Calculated properties

Formula & Space group & Case & Method & Remark & Result \\
\hline
Ru₂Al₃ intermetallic & I4/mmm & randomly distributed Al_Ru substitutional defects, concentration 15% on the ruthenium sublattice, 6.0 per 100 sites overall, frozen ions, orientationally averaged & PBEsol + Kubo-Greenwood & not checked against measurements & ρ_res 193 uOhm cm; ρ_res/c (c = defect concentration) 32 μΩ cm per % of sites \\
titanium disilicide & Fddd & randomly distributed B_Si substitutional defects, concentration 4% on the silicon sublattice, 2.9 per 100 sites overall, frozen ions, orientationally averaged & LDA + Kubo-Greenwood on PBEsol geometries & not checked against measurements; over 15% unsure, as the sampled cells differ; the extrapolation to zero broadening is over 20% unsure; may be somewhat high, as the method gives the perfect crystal a resistivity too & ρ_res 8.5 uOhm cm; ρ_res/c (c = defect concentration) 3.0 μΩ cm per % of sites \\
Al3Zr & I4/mmm & randomly placed Zr atoms on Al sites, D023 structure, 2.9 per 100 lattice sites, or 4% of the Al sites, atoms at rest, averaged over directions & PBEsol + Kubo-Greenwood & not checked against measurements & ρ_res 98.2 uOhm cm; ρ_res/c (c = defect concentration) 34 μΩ cm per % of sites \\
OsSi in the amorphous state & - & liquid-quenched, without atomic vibrations & LDA + Kubo-Greenwood on PBEsol geometries & the same calculation in r2SCAN missed its lab check on glasses; the true value may be far higher, owing to localization; not fully relaxed; a learned potential made the glass & residual dc resistivity 351 uOhm cm \\
elemental rhodium & Fm3̄m & randomly distributed Al_Rh substitutional defects, 2.9 defects per 100 lattice sites, static lattice, directionally averaged & r2SCAN + Kubo-Greenwood on PBEsol geometries & not checked against measurements & ρ_res 9.4 uOhm cm; ρ_res/c (c = defect concentration) 3.3 μΩ cm per % of sites \\
tungsten silicide & I4/mmm & randomly located silicon vacancy defects (V_Si), concentration 18% on the silicon sublattice, 12.2 per 100 sites overall, frozen ions, orientationally averaged & r2SCAN + Kubo-Greenwood on PBEsol geometries & not checked against measurements; the host has few or slow carriers, so it may be off severalfold; a cell changed shape, which a film might not allow & ρ_res 193 uOhm cm; ρ_res/c (c = defect concentration) 16 μΩ cm per % of sites \\
titanium(IV) carbide & Fm3̄m & randomly located carbon vacancy defects (V_C), concentration 24% on the carbon sublattice, 12.0 per 100 sites overall, frozen ions, orientationally averaged & r2SCAN + Kubo-Greenwood on PBEsol geometries & not checked against measurements & ρ_res 210 uOhm cm; ρ_res/c (c = defect concentration) 17 μΩ cm per % of sites \\
scandium trialuminide & Pm3̄m & N atoms dispersed at random in the lattice interstices, 2.9 defects per 100 lattice sites, static lattice, directionally averaged & PBEsol + Kubo-Greenwood & not checked against measurements; over 15% unsure, as the sampled cells differ & ρ_res 42.8 uOhm cm; ρ_res/c (c = defect concentration) 15 μΩ cm per % of sites \\
amorphous Rh80Al20 & - & melt-quenched, atoms at rest & LDA + Kubo-Greenwood on PBEsol geometries & the same calculation in r2SCAN missed its lab check on glasses; one sample is partly crystalline; a learned potential made the glass & residual dc resistivity 94.1 uOhm cm \\
CoAl & Pm-3m & randomly placed Co vacancies, 2.8 per 100 lattice sites, or 6% of the Co sites, atoms at rest, averaged over directions & r2SCAN + Kubo-Greenwood on PBEsol geometries & not checked against measurements; over 15% unsure, as the sampled cells differ; the extrapolation to zero broadening is over 20% unsure & ρ_res 54.0 uOhm cm; ρ_res/c (c = defect concentration) 19 μΩ cm per % of sites \\
nickel monosilicide & Pnma & H atoms dispersed at random in the lattice interstices, 6.2 defects per 100 lattice sites, static lattice, directionally averaged & PBEsol + Kubo-Greenwood & not checked against measurements; the extrapolation to zero broadening is over 20% unsure; may be somewhat high, as the method gives the perfect crystal a resistivity too & ρ_res 4.4 uOhm cm; ρ_res/c (c = defect concentration) 0.70 μΩ cm per % of sites \\
tungsten monocarbide & P6̄m2 & randomly distributed H_C substitutional defects, concentration 24% on the carbon sublattice, 11.8 per 100 sites overall, frozen ions, orientationally averaged & LDA + Kubo-Greenwood on PBEsol geometries & not checked against measurements; not fully relaxed & ρ_res 155 uOhm cm; ρ_res/c (c = defect concentration) 13 μΩ cm per % of sites \\
lithium aluminide & Fd3̄m & randomly distributed Li_Al substitutional defects, concentration 12% on the aluminum sublattice, 6.2 per 100 sites overall, frozen ions, orientationally averaged & LDA + Kubo-Greenwood on PBEsol geometries & not checked against measurements; over 15% unsure, as the sampled cells differ & ρ_res 65.8 uOhm cm; ρ_res/c (c = defect concentration) 11 μΩ cm per % of sites \\
moly disilicide & I4/mmm & atomic site-swapping disorder, direction-averaged, atomic motion neglected, long-range order 0.76, ordered limit 1, random limit 0 & PBEsol + Kubo-Greenwood & not checked against measurements; the true value may be far higher, owing to localization; the host has few or slow carriers, so it may be off severalfold; run without spin, though such a defect may be magnetic & ρ_res 399 uOhm cm \\
IrSi & Pnma & randomly placed interstitial O atoms, 3.0 per 100 lattice sites, atoms at rest, averaged over directions & r2SCAN + Kubo-Greenwood on PBEsol geometries & not checked against measurements; part may come from the host's own distortion & ρ_res 218 uOhm cm; ρ_res/c (c = defect concentration) 73 μΩ cm per % of sites \\
cobalt disilicide & Fm3̄m & randomly distributed Si_Co substitutional defects, concentration 9% on the cobalt sublattice, 2.9 per 100 sites overall, frozen ions, orientationally averaged & LDA + Kubo-Greenwood on PBEsol geometries & not checked against measurements & ρ_res 24.3 uOhm cm; ρ_res/c (c = defect concentration) 8.4 μΩ cm per % of sites \\
vanadium disilicide & P6₂22 & randomly located silicon vacancy defects (V_Si), concentration 18% on the silicon sublattice, 12.2 per 100 sites overall, frozen ions, orientationally averaged & PBEsol + Kubo-Greenwood & not checked against measurements; the host has few or slow carriers, so it may be off severalfold; the lattice partly rebuilt itself on relaxing; a cell changed shape, which a film might not allow & ρ_res 205 uOhm cm; ρ_res/c (c = defect concentration) 17 μΩ cm per % of sites \\
molybdenum & Im3̄m & randomly distributed Al_Mo substitutional defects, 3.0 defects per 100 lattice sites, static lattice, directionally averaged & PBEsol + Kubo-Greenwood & not checked against measurements & ρ_res 17.5 uOhm cm; ρ_res/c (c = defect concentration) 5.8 μΩ cm per % of sites \\
zirconium(III) nitride & Fm3̄m & randomly distributed O_N substitutional defects, concentration 24% on the nitrogen sublattice, 12.0 per 100 sites overall, frozen ions, orientationally averaged & PBEsol + Kubo-Greenwood & not checked against measurements & ρ_res 21.6 uOhm cm; ρ_res/c (c = defect concentration) 1.8 μΩ cm per % of sites \\
elemental tantalum & Im3̄m & N atoms dispersed at random in the lattice interstices, 12.0 defects per 100 lattice sites, static lattice, directionally averaged & PBEsol + Kubo-Greenwood & not checked against measurements & ρ_res 59.9 uOhm cm; ρ_res/c (c = defect concentration) 5.0 μΩ cm per % of sites \\
nickel disilicide & Fm3̄m & randomly distributed Si_Ni substitutional defects, concentration 9% on the nickel sublattice, 2.9 per 100 sites overall, frozen ions, orientationally averaged & r2SCAN + Kubo-Greenwood on PBEsol geometries & not checked against measurements & ρ_res 46.8 uOhm cm; ρ_res/c (c = defect concentration) 16 μΩ cm per % of sites \\
niobium disilicide & P6₂22 & randomly located niobium vacancy defects (V_Nb), concentration 37% on the niobium sublattice, 12.2 per 100 sites overall, frozen ions, orientationally averaged & PBEsol + Kubo-Greenwood & not checked against measurements & ρ_res 199 uOhm cm; ρ_res/c (c = defect concentration) 16 μΩ cm per % of sites \\
Ta₃₆Al₅₄N₁₀ in the amorphous state & - & liquid-quenched, without atomic vibrations & r2SCAN + Kubo-Greenwood on PBEsol geometries & this method missed its lab check on glasses; a learned potential made the glass & residual dc resistivity 201 uOhm cm \\
CuAl & C2/m & randomly placed Al atoms on Cu sites, 6.0 per 100 lattice sites, or 12% of the Cu sites, atoms at rest, averaged over directions & PBEsol + Kubo-Greenwood & not checked against measurements; the extrapolation to zero broadening is over 20% unsure & ρ_res 17.1 uOhm cm; ρ_res/c (c = defect concentration) 2.9 μΩ cm per % of sites \\
Al3Ir & P63/mmc & randomly placed Al atoms on Ir sites, 6.2 per 100 lattice sites, or 25% of the Ir sites, atoms at rest, averaged over directions & r2SCAN + Kubo-Greenwood on PBEsol geometries & not checked against measurements; over 15% unsure, as the sampled cells differ; the perfect host distorts too; the lattice partly rebuilt itself on relaxing; a cell changed shape, which a film might not allow & ρ_res 134 uOhm cm; ρ_res/c (c = defect concentration) 21 μΩ cm per % of sites \\
tantalum(IV) carbide & Fm3̄m & randomly distributed B_C substitutional defects, concentration 24% on the carbon sublattice, 12.0 per 100 sites overall, frozen ions, orientationally averaged & PBEsol + Kubo-Greenwood & not checked against measurements & ρ_res 9.1 uOhm cm; ρ_res/c (c = defect concentration) 0.76 μΩ cm per % of sites \\
Al₂Sc intermetallic & Fd3̄m & randomly distributed Sc_Al substitutional defects, concentration 9% on the aluminum sublattice, 5.9 per 100 sites overall, frozen ions, orientationally averaged & r2SCAN + Kubo-Greenwood on PBEsol geometries & not checked against measurements & ρ_res 120 uOhm cm; ρ_res/c (c = defect concentration) 20 μΩ cm per % of sites \\
Ru2Si & Pnma & randomly placed Ru vacancies, 6.2 per 100 lattice sites, or 9% of the Ru sites, atoms at rest, averaged over directions & PBEsol + Kubo-Greenwood & not checked against measurements & ρ_res 142 uOhm cm; ρ_res/c (c = defect concentration) 23 μΩ cm per % of sites \\
titanium trialuminide & I4/mmm & randomly located titanium vacancy defects (V_Ti), DO22 structure, 6.2 defects/100 lattice sites = 25% of Ti positions, stationary atoms, avg. over all directions & PBEsol + Kubo-Greenwood & not checked against measurements & ρ_res 137 uOhm cm; ρ_res/c (c = defect concentration) 22 μΩ cm per % of sites \\
rhodium aluminide & Pm3̄m & randomly located aluminum vacancy defects (V_Al), concentration 24% on the aluminum sublattice, 11.8 per 100 sites overall, frozen ions, orientationally averaged & LDA + Kubo-Greenwood on PBEsol geometries & not checked against measurements & ρ_res 34.0 uOhm cm; ρ_res/c (c = defect concentration) 2.9 μΩ cm per % of sites \\
amorphous Ta36Al24N40 & - & melt-quenched, atoms at rest & r2SCAN + Kubo-Greenwood on PBEsol geometries & this method missed its lab check on glasses; the true value may be far higher, owing to localization; a learned potential made the glass & residual dc resistivity 378 uOhm cm \\
hafnium(III) nitride & Fm3̄m & randomly distributed Al_Hf substitutional defects, concentration 6% on the hafnium sublattice, 2.9 per 100 sites overall, frozen ions, orientationally averaged & r2SCAN + Kubo-Greenwood on PBEsol geometries & not checked against measurements & ρ_res 12.0 uOhm cm; ρ_res/c (c = defect concentration) 4.2 μΩ cm per % of sites \\